Calculated properties

- Ga$_{2}$O$_{3}$ in the amorphous phase, O atom (bonded to 3 Ga; 2.25 Å from the defect) at interstitial H (charge +1; as a hydroxyl; nearest metals Ga at 2.3 Å, Ga at 2.3 Å, Ga at 2.8 Å, Ga at 2.8 Å and Ga at 3.2 Å): LAK on r2SCAN geometries (remark: such values missed their lab check; a learned potential made the glass) ¹⁷O quadrupolar coupling constant C_Q 6.17 MHz
- non-crystalline In–Ga–Zn oxide with [In]:[Ga]:[Zn] = 4:1:1, O atom (bonded to 2 In and 1 Ga; 3.73 Å from the defect) at interstitial H (charge -1; as a hydroxyl; nearest metals Ga at 2.4 Å, In at 2.6 Å, In at 2.7 Å, In at 2.8 Å and In at 3.2 Å): HSE06 on r2SCAN geometries (remark: such values missed their lab check; a learned potential made the glass; metals trap two of the electrons, and in HSE06 such forms are almost never as stable as charge +1; includes a lasting rearrangement of the glass) ¹⁷O quadrupolar coupling constant C_Q 6.04 MHz
- cubic Rh (metallic rhodium) (#225), freestanding 0.76-nm-thick (100)-oriented thin film, 4 atomic layers thick, top surface covered by an ordered nitrogen overlayer at 6.9 atoms nm⁻², T = 300 K, current ∥ [011]: r2SCAN (remark: not checked against measurements; for the clean film: magnetic here, unlike the bulk, perhaps spuriously; for the clean film: functionals differ widely on its moments) ballistic conductance normalised by that of the bare film for the same transport direction 0.725
- Cl dopant at the O site of amorphous In-Zn-O with cation ratio In:Zn = 5:1, mean over sites, Fermi level at the conduction band minimum, against ½Cl$_{2}$ and ½O$_{2}$: r2SCAN (remark: a learned potential made the glass; not checked against measurements; the sites that gave a value needn't be typical; some sites trap no further electrons; some of its traps are shallow in r2SCAN, and may ionise in a larger cell) formation energy of the defect in the -1 charge state 4.03 eV